An O atom (bonded to 3 In and 1 Ga; 3.37 Å from the defect) at interstitial H (charge -1; as a hydroxyl; nearest metals In at 2.6 Å, In at 2.6 Å, Ga at 2.7 Å, In at 2.7 Å and Ga at 3.0 Å) in amorphous indium gallium zinc oxide with an atomic ratio of In:Ga:Zn = 3:2:1 was studied in r2SCAN meta-GGA (remark: such values missed their lab check; a learned potential made the glass; it may ionize in a larger cell; metals trap two of the electrons, and in HSE06 such forms are almost never as stable as charge +1), where its ¹⁷O QCC (C_Q) equals -1.19 MHz and its quadrupolar asymmetry parameter η_Q equals 0.40.

Within r2SCAN-D4//ωB97X-D3(BJ), the gas-phase protolysis Ta(CH3)3(OH)Cl + H2O → Ta(CH3)3(OH)2 + HCl (remark: the same calculation in ωB97M-V missed its lab check on activation energies) is found to have an enthalpic barrier at 298 K from infinitely separated reactants along the singlet reaction path of 17.5 kJ/mol.